Simulation summary

rev-vdW-DF2 with HSE06 band edges predicts that interstitial Cu in monoclinic HfO2 in P21/c (with the pure elements as reservoirs) (remark: a lower state may be missing; not checked against measurements) has a ΔHf (EF = E_VBM + Eg/2) of 2.57 eV and a thermodynamically stable charge state at EF = E_VBM + Eg/2 of 1 e. rev-vdW-DF2 with HSE06 band edges gives interstitial Cl (Clᵢ) in Ge-I (Δμi = 0 for all elements, relative to the elemental phases) (remark: an unsure finite-size correction; a lower state may be missing; not checked against measurements) a ΔHf (EF = E_VBM + Eg/2) of 1.61 eV and a thermodynamically stable charge state at EF = E_VBM + Eg/2 of 1 e. r2SCAN with HSE06 band edges predicts that N at the F position (N_{F}) in trigonal YOF (at the chemical-potential limit giving the lowest formation energy, Δμ(N) = -1.03 eV, Δμ(F) = -5.22 eV (elemental references)) (remark: not checked against measurements) has a ΔHf (EF = E_VBM + Eg/2) of 3.55 eV. rev-vdW-DF2 with HSE06 band edges gives B at the Se position (B_{Se}) in 2H-MoSe₂ in P6₃/mmc, No. 194 (Δμi = 0 for all elements, relative to the elemental phases) (remark: not checked against measurements) a ΔHf (EF = E_VBM + Eg/2) of 3.05 eV and a thermodynamically stable charge state at EF = E_VBM + Eg/2 of -1 e. rev-vdW-DF2 with HSE06 band edges gives Co at the Al position (Co_{Al}) in InAl₇N₈ in Cm, No. 8 (ordered alloy, 4b site with 4 N nearest neighbors at an average distance of 1.89 Å, chemical potentials set to those of the pure elements) (remark: not checked against measurements) a ΔHf (EF = E_VBM + Eg/2) of 4.97 eV and a thermodynamically stable charge state at EF = E_VBM + Eg/2 of 0.00 e. r2SCAN with HSE06 band edges predicts that interstitial Fe in zinc-blende AlAs in F-43m (with the pure elements as reservoirs) (remark: a lower state may be missing; not checked against measurements) has a ΔHf (EF = E_VBM + Eg/2) of 2.12 eV and a thermodynamically stable charge state at EF = E_VBM + Eg/2 of 1 e. HSE06 hybrid DFT gives F at the Se position (F_{Se}) in GeAsSe in Pnna, No. 52 (Δμi = 0 for all elements, relative to the elemental phases) (remark: not checked against measurements) a ΔHf (EF = E_VBM + Eg/2) of -1.41 eV, a thermodynamically stable charge state at EF = E_VBM + Eg/2 of 1 e, a formation energy at the VBM for charge state +1 of -2.57 eV, a formation energy at the VBM for charge state 0 of -1.32 eV and a formation energy at the VBM for charge state -1 of 0.04 eV. r2SCAN+rVV10 with HSE06 band edges predicts that As at the Se position (As_{Se}) in rhombohedral InSe (substitutional 3a site bonded to 3 In, mean bond length at the site 2.65 Å, atoms exchanged with the pure elemental phases) (remark: not checked against measurements) has a ΔHf (EF = E_VBM + Eg/2) of 1.41 eV and a thermodynamically stable charge state at EF = E_VBM + Eg/2 of -1 e. rev-vdW-DF2 with HSE06 band edges predicts that In at the B position (In_{B}) in h-BN in P6₃/mmc, No. 194 (Δμi = 0 for all elements, relative to the elemental phases) (remark: not converged with the cell's size; not checked against measurements) has a ΔHf (EF = E_VBM + Eg/2) of 7.34 eV and a thermodynamically stable charge state at EF = E_VBM + Eg/2 of 0.00 e. HSE06 hybrid DFT predicts that P at the W position (P_{W}) in WO₃ in P2₁/c, No. 14 (Δμi = 0 for all elements, relative to the elemental phases) (remark: a hybrid suits this metal reservoir poorly; not checked against measurements) has a ΔHf (EF = E_VBM + Eg/2) of 3.19 eV, a thermodynamically stable charge state at EF = E_VBM + Eg/2 of 2 e, a formation energy at the VBM for charge state +3 of -0.87 eV, a formation energy at the VBM for charge state +2 of 0.08 eV, a formation energy at the VBM for charge state +1 of 1.83 eV and a formation energy at the VBM for charge state -1 of 5.34 eV. HSE06 hybrid DFT predicts that Li on Si's site in Si2ON2 in Cmc21 (with the pure elements as reservoirs) (remark: not checked against measurements) has a ΔHf (EF = E_VBM + Eg/2) of 5.80 eV, a thermodynamically stable charge state at EF = E_VBM + Eg/2 of -3 e, a formation energy at the VBM for charge state +3 of 5.67 eV, a formation energy at the VBM for charge state +1 of 7.17 eV, a formation energy at the VBM for charge state -1 of 10.51 eV and a formation energy at the VBM for charge state -2 of 12.80 eV. HSE06 hybrid DFT predicts that As at the O position (As_{O}) in bixbyite Y₂O₃ (Δμi = 0 for all elements, relative to the elemental phases) (remark: not checked against measurements) has a ΔHf (EF = E_VBM + Eg/2) of 7.07 eV, a thermodynamically stable charge state at EF = E_VBM + Eg/2 of 1 e, a formation energy at the VBM for charge state +3 of 0.01 eV, a formation energy at the VBM for charge state +1 of 4.25 eV and a formation energy at the VBM for charge state -1 of 11.17 eV. HSE06 hybrid DFT gives Pb at the Ge position (Pb_{Ge}) in zinc blende GeSi in F4̄3m, No. 216 (Δμi = 0 for all elements, relative to the elemental phases) (remark: not checked against measurements) a ΔHf (EF = E_VBM + Eg/2) of 1.31 eV, a thermodynamically stable charge state at EF = E_VBM + Eg/2 of 0.00 e and a formation energy at the VBM for charge state 0 of 1.31 eV. r2SCAN+rVV10 with HSE06 band edges predicts that interstitial Co (Coᵢ) in hexagonal CdSe (Δμi = 0 for all elements, relative to the elemental phases) (remark: a lower state may be missing; not checked against measurements) has a ΔHf (EF = E_VBM + Eg/2) of 1.35 eV and a thermodynamically stable charge state at EF = E_VBM + Eg/2 of 1 e. rev-vdW-DF2 with HSE06 band edges predicts that F on O's site in HfZrO4 in P21 (an ordered alloy, on the 2a site with 2 Zr + 1 Hf + 1 O neighbours at a mean 2.21 Å, with the pure elements as reservoirs) (remark: not checked against measurements) has a ΔHf (EF = E_VBM + Eg/2) of -0.66 eV and a thermodynamically stable charge state at EF = E_VBM + Eg/2 of 1 e. HSE06 hybrid DFT gives interstitial Al (Alᵢ) in hexagonal InN (Δμi = 0 for all elements, relative to the elemental phases) (remark: an unsure finite-size correction; a lower state may be missing; not checked against measurements) a ΔHf (EF = E_VBM + Eg/2) of -1.31 eV, a thermodynamically stable charge state at EF = E_VBM + Eg/2 of 3 e and a formation energy at the VBM for charge state +3 of -2.33 eV.